[DFT (r2SCAN)] D019 WIr3 (space group No. 194): density of states within about 0.4 eV of the Fermi energy = 0.527 states/eV per atom